DFT results

C2As2F12N2Te4 (space group P21/c), at 2 GPa / r²SCAN+D3(BJ) / theoretical direct band gap: 1.607 eV
triclinic C$_{30}$H$_{36}$Br$_2$N$_2$O$_4$ (space group P$\bar{1}$) / r²SCAN+D4 / theoretical direct band gap: 2.014 eV